Simulation summary

rev-vdW-DF2 gives the reaction Al(CH3CH(CH2)CH3)3* → Al(CH3CH(CH2)CH3)2* + CH3CH(CH2)CH3* on Al-terminated Al3Ti(110) a r(Al···C) of the scissile bond in the transition structure of 2.59 angstrom, an imaginary frequency of the transition state (magnitude, rigid slab) of 91 cm-1, a net Bader charge of the adsorbate at the transition state of -0.72 e and a ZPE difference between transition state and initial state of -0.02 eV.
rev-vdW-DF2 predicts that the reaction Al(CH3)* → Al* + CH3* on Al/Ni-terminated NiAl(110) precovered with 12.8 Al per nm² (cell cross-section 0.94 nm^2) has a r(Al···C) of the scissile bond in the transition structure of 2.23 angstrom, an imaginary frequency of the transition state (magnitude, rigid slab) of 170 cm-1, a net Bader charge of the adsorbate at the transition state of -0.33 e and a ZPE difference between transition state and initial state of -0.03 eV.